Calculated properties

| Formula | Space group | System | Method | Remark | Adsorption energy of H less that of N by r2SCAN [eV] |
|---|---|---|---|---|---|
| Ta2ZnGa5 | P-4m2, no. 115 | - | r2SCAN | +0.42 eV on another face | 1.14 |
| Hf3Pd3Al2 | Cmcm, no. 63 | slab: large | r2SCAN | +2.35 eV on another face | 1.694 |
| NbSn | P213, no. 198 | - | r2SCAN | +1.22 eV on another face | 0.331 |